Computed values

Within r2SCAN, a neutral vacant aluminum site in orthorhombic GdAlO3 (Imma, no. 74) (supercell size: 40 atoms, reference: pure elements) (remark: doubtful: the cells may be in different spin or electronic states, so their differences needn't come from the stated change) is found to have a ΔEf of 13.47 eV.
A neutral vacant tin site in tetragonal LaAg2Sn2 (I4/mmm, no. 139) (supercell size: 25 atoms, reference: pure elements) was studied in SevenNet-0 (machine-learned potential) (remark: doubtful), where its ΔEf equals 0.37 eV.
A neutral vacant zinc site (site 1 of 4) in trigonal Ca3LaZn8 (P3, no. 143) (supercell size: 36 atoms, reference: pure elements) was studied in PET-MAD-S 1.6 (machine-learned potential), where its ΔEf equals 1.55 eV.
Neutral vanadium on the scandium site in monoclinic ScVO4 (P2/c, no. 13) (supercell size: 48 atoms, reference: pure elements) was studied in HSE06, where its ΔEf equals 2.96 eV.
A neutral vacant sulfur site (site 1 of 4) in trigonal Cd3Hg3S4Te2 (P3m1, no. 156) (supercell size: 48 atoms, reference: pure elements) was studied in optPBE-vdW, where its ΔEf equals 2.90 eV.
A neutral vacant antimony site (site 2 of 3) in monoclinic Ga2Al6As5Sb3 (Cm, no. 8) (supercell size: 48 atoms, reference: pure elements) was studied in PBEsol (remark: doubtful: it relaxed to a cell whose proportions differ from the given one's by over 8%), where its ΔEf equals 2.43 eV.
A neutral Cr vacancy (next to 10 Al and 4 Cr) in CrAl (Pnma) (32-atom cell, Al-rich) was studied in mBEEF (remark: doubtful: it includes the strain energy of another functional's geometry), where its ΔEf equals 0.97 eV.
A neutral S vacancy (site 1 of 4) in ZrTaSn2S8 (P2/m) (24-atom cell, from the pure elements) was studied in SevenNet-l3i5 (machine-learned potential) (remark: doubtful: it includes the strain energy of another functional's geometry), where its ΔEf equals 1.36 eV.
Within r2SCAN+SOC, a neutral N interstitial in TiW3N4 (Imm2) (32-atom cell, from the pure elements) (remark: doubtful: it includes the strain energy of another functional's geometry) is found to have a ΔEf of 3.93 eV.
A neutral vacant sulfur site (site 2 of 4) in monoclinic PbSn3S4 (Pm, no. 6) (supercell size: 32 atoms, reference: pure elements) was studied in HSE06 (remark: doubtful: it includes the strain energy of another functional's geometry), where its ΔEf equals 1.98 eV.
Within r2SCAN+rVV10, a neutral vacant hydrogen site (2-fold site) in tetragonal Rb2CrH5 (P4/mmm, no. 123) (supercell size: 32 atoms, reference: pure elements) (remark: not the ground state) is found to have a ΔEf of 0.94 eV.
A neutral Ga interstitial in SrAg2GaSn (Imm2) (25-atom cell, from the pure elements) was studied in PBEsol, where its ΔEf equals 1.04 eV.
Within BLYP, a neutral vacant nitrogen site (next to 5 Nb and 1 Ti) in monoclinic Ti3Nb3C2N4 (Pm, no. 6) (supercell size: 24 atoms, reference: pure elements) (remark: doubtful: it includes the strain energy of another functional's geometry) is found to have a ΔEf of 1.79 eV.
Within r2SCAN+rVV10, neutral tin on the copper site in hexagonal CoCuSn2 (P-6m2, no. 187) (supercell size: 32 atoms, reference: pure elements) is found to have a ΔEf of 1.01 eV.
Within PBEsol, neutral gallium on the scandium site in hexagonal MgScGa (P63/mmc, no. 194) (supercell size: 36 atoms, reference: pure elements) is found to have a ΔEf of 1.65 eV.
A neutral vacant oxygen site (site 5 of 5) in monoclinic Al2Ge2O7 (P21/m, no. 11) (supercell size: 44 atoms, reference: pure elements) was studied in r2SCAN+rVV10, where its ΔEf equals 4.33 eV.